Simulation summary

GdLu₂H₃O₃ [P6̄] by HSE06 hybrid DFT (remark: the magnetic order is undecided) → magnetic moment per atom 0.00 Bohr magnetons per atom
YAg₂Sn₅Te₈ [I4/mmm] by r2SCAN meta-GGA → magnetic moment per atom 0.00 Bohr magnetons per atom
KHf₁₂B₁₆Bi₇ [R3m] by r2SCAN+rVV10 (remark: the magnetic order is undecided) → magnetic moment per atom 0.03 Bohr magnetons per atom
NaLi2Ba3Lu2YO9 [C2221] by r2SCAN+rVV10 → magnetic moment per atom 0.00 Bohr magnetons per atom
BeAu₂O₄ [Fddd] by r2SCAN+rVV10 → magnetic moment per atom 0.00 Bohr magnetons per atom
NbFeSn [F-43m] by r2SCAN meta-GGA → magnetic moment per atom 0.33 Bohr magnetons per atom
Ta₃₅AgTe₅Se₅ [P2] by r2SCAN+rVV10 → magnetic moment per atom 0.00 Bohr magnetons per atom
MgSi₂B₁₂ [Imma] by r2SCAN meta-GGA → magnetic moment per atom 0.00 Bohr magnetons per atom
La₂W₃O₁₂ [Pbcn] by HSE06 hybrid DFT → magnetic moment per atom 0.00 Bohr magnetons per atom
KMg₂BiTe [Pnma] by HSE06+D3 → magnetic moment per atom 0.00 Bohr magnetons per atom
CoTa₃Se₆ [P6₃22] by r2SCAN meta-GGA → magnetic moment per atom 0.00 Bohr magnetons per atom
Lu₂ScAlO₆ [P2₁/c] by r2SCAN0 → magnetic moment per atom 0.00 Bohr magnetons per atom
Ca₃LaGdTh₃Br₂₄ [Pm] by r2SCAN+rVV10 (remark: the magnetic order is undecided) → magnetic moment per atom 0.22 Bohr magnetons per atom
Li2AuSn [F-43m] by r2SCAN meta-GGA → magnetic moment per atom 0.00 Bohr magnetons per atom
La3SbN [P63/mmc] by r2SCAN meta-GGA (remark: the magnetic order is undecided) → magnetic moment per atom 0.11 Bohr magnetons per atom
Ca₃IrIn₅ [P6̄2m] by r2SCAN meta-GGA → magnetic moment per atom 0.00 Bohr magnetons per atom
BaSc₁₂Al₆N₉ [P3̄1m] by r2SCAN meta-GGA → magnetic moment per atom 0.00 Bohr magnetons per atom
CsScWO₃F₄ [P1] by r2SCAN+rVV10 → magnetic moment per atom 0.00 Bohr magnetons per atom
MoSiSb [P4/nmm] by r2SCAN meta-GGA → magnetic moment per atom 0.00 Bohr magnetons per atom
rhombohedral GeSe [R3m] by vdW-DF-cx → magnetic moment per atom 0.00 Bohr magnetons per atom
Ru₃IrTe₈ [R3̄] by r2SCAN meta-GGA → magnetic moment per atom 0.00 Bohr magnetons per atom
HfTi2O6 [Pbcn] by r2SCAN+U → magnetic moment per atom 0.00 Bohr magnetons per atom
Cs₄Ca₃I₁₀ [I4/mmm] by r2SCAN+rVV10 → magnetic moment per atom 0.00 Bohr magnetons per atom
Ba₄Hf₂C₂O₇ [Pmma] by r2SCAN meta-GGA → magnetic moment per atom 0.00 Bohr magnetons per atom
Zn₁₅RhTe₁₆ [I4̄3m] by r2SCAN+rVV10 → magnetic moment per atom 0.00 Bohr magnetons per atom
In3GaO6 [Pnma] by r2SCAN meta-GGA → magnetic moment per atom 0.00 Bohr magnetons per atom
HoPd2Pb [Fm-3m] by r2SCAN meta-GGA (remark: 4f moments left out) → magnetic moment per atom 0.00 Bohr magnetons per atom
Pd₅Au₄Sn [P4̄m2] by r2SCAN meta-GGA → magnetic moment per atom 0.00 Bohr magnetons per atom
LuHfTaN₄ [Pnma] by r2SCAN meta-GGA → magnetic moment per atom 0.00 Bohr magnetons per atom
SrAgTeF [P4/nmm] by r2SCAN+rVV10 → magnetic moment per atom 0.00 Bohr magnetons per atom
NH₄AgMg₂F₆ [I4̄2m] by HSE06 hybrid DFT → magnetic moment per atom 0.00 Bohr magnetons per atom
Tc₆CoIr₃ [P2₁/m] by r2SCAN meta-GGA → magnetic moment per atom 0.00 Bohr magnetons per atom